Computed values

When Cr$_{4}$Ta$_{2}$Si$_{5}$ (space group No. 72) is calculated with r²SCAN, the d$_{NN}$(Cr–Si) is 2.34 Å, the Si–Si nearest-neighbor distance is 2.34 Å, the Cr–Cr nearest-neighbor distance is 2.42 Å and the d$_{NN}$(Ta–Si) is 2.57 Å.
We ran r²SCAN on VLiRb$_{2}$O$_{4}$ (space group No. 36) and found that its d$_{NN}$(V–O) is 1.71 Å, its d$_{NN}$(Li–O) is 1.88 Å and its d$_{NN}$(Rb–O) is 2.86 Å.